Relaxed structures from a DFT study of an ordered alloy with P on 1 of 8 N sites in AlN (P63mc); wurtzite structure, neutral Al8N7P cell of symmetry P3m1, in shear on (10-10) along [-12-10]

They can include metastable forms, forms that only their symmetry keeps from distorting, and reference structures, such as a clean host or a free molecule. Many lattices were held, and may come from another functional.

The crystal with its guest (Al8N7P), relaxed in r2SCAN with the lattice free:
{"group": "P3m1", "cell": {"a": 6.409, "c": 5.122}, "sites": [["Al", "1b", "1/3", "2/3", 0.4942], ["Al", "1c", "2/3", "1/3", 0.0844], ["Al", "3d", 0.1666, 0.3332, 0.9927], ["Al", "3d", 0.2968, 0.1484, 0.4879], ["N", "1b", "1/3", "2/3", 0.1128], ["N", "3d", 0.1671, 0.3341, 0.617], ["N", "3d", 0.3186, 0.1593, 0.1216], ["P", "1c", "2/3", "1/3", 0.6351]]}
